{"compound": "Ti2NiIr", "space_group": "Fmmm", "system": "Mössbauer hyperfine parameters of 193Ir", "method": "DFT-r2SCAN", "isomer shift (IS) at the Ir site relative to Ir metal [mm/s]": 2.13}
{"compound": "IrPd3", "space_group": "I4/mmm", "system": "193Ir Mössbauer spectrum", "method": "DFT-r2SCAN", "isomer shift (IS) at the Ir site relative to Ir metal [mm/s]": -0.16}
{"compound": "Li5IrO6", "space_group": "C2/m", "system": "193Ir Mössbauer spectrum", "method": "DFT-r2SCAN", "isomer shift (IS) at the Ir site relative to Ir metal [mm/s]": 1.65}
{"compound": "FeIrCl6", "space_group": "P-31c", "system": "Mössbauer hyperfine parameters of 193Ir", "method": "r²SCAN+rVV10", "isomer shift (IS) at the Ir site relative to Ir metal [mm/s]": -1.82}
{"compound": "MgIrPdSn", "space_group": "F-43m", "system": "193Ir Mössbauer spectrum", "method": "DFT-r2SCAN", "isomer shift (IS) at the Ir site relative to Ir metal [mm/s]": -0.39, "Ir Mössbauer ΔEQ [mm/s]": 0.00}
{"compound": "RhIrAl2", "space_group": "Fm-3m", "system": "193Ir Mössbauer spectrum", "method": "DFT-r2SCAN", "isomer shift (IS) at the Ir site relative to Ir metal [mm/s]": -0.36, "Ir Mössbauer ΔEQ [mm/s]": 0.00}
{"compound": "Ca2IrIn3", "space_group": "P63/mmc", "system": "193Ir Mössbauer spectrum", "method": "DFT-r2SCAN", "isomer shift (IS) at the Ir site relative to Ir metal [mm/s]": -0.67}
{"compound": "WMnIr2", "space_group": "P4/mmm", "system": "Mössbauer hyperfine parameters of 193Ir", "method": "DFT-r2SCAN", "isomer shift (IS) at the Ir site relative to Ir metal [mm/s]": 0.88}
{"compound": "IrSe2", "space_group": "Pnma", "system": "Mössbauer hyperfine parameters of 193Ir", "method": "DFT-r2SCAN", "isomer shift (IS) at the Ir site relative to Ir metal [mm/s]": -0.54}
{"compound": "Rh5Ir", "space_group": "P4/mmm", "system": "Mössbauer hyperfine parameters of 193Ir", "method": "DFT-r2SCAN", "isomer shift (IS) at the Ir site relative to Ir metal [mm/s]": 0.55}
{"compound": "Rb3Sr3IrO8", "space_group": "R-3m", "system": "Mössbauer hyperfine parameters of 193Ir", "method": "DFT-r2SCAN", "isomer shift (IS) at the Ir site relative to Ir metal [mm/s]": 1.18}
{"compound": "LaIrAl5", "space_group": "P4/mmm", "system": "Mössbauer hyperfine parameters of 193Ir", "method": "DFT-r2SCAN", "isomer shift (IS) at the Ir site relative to Ir metal [mm/s]": 0.60}
{"compound": "WMnRhIr", "space_group": "Pmmm", "system": "Mössbauer hyperfine parameters of 193Ir", "method": "DFT-r2SCAN", "isomer shift (IS) at the Ir site relative to Ir metal [mm/s]": 1.07}
{"compound": "MnIrPtAl", "space_group": "I-4m2", "system": "Mössbauer hyperfine parameters of 193Ir", "method": "DFT-r2SCAN", "isomer shift (IS) at the Ir site relative to Ir metal [mm/s]": -0.20}
{"compound": "TiIr2Pd", "space_group": "P4/mmm", "system": "Mössbauer hyperfine parameters of 193Ir", "method": "DFT-r2SCAN", "isomer shift (IS) at the Ir site relative to Ir metal [mm/s]": 0.69}
{"compound": "La3Y2Ir2", "space_group": "C2/m", "system": "Mössbauer hyperfine parameters of 193Ir", "method": "DFT-r2SCAN", "isomer shift (IS) at the Ir site relative to Ir metal [mm/s]": 2.84}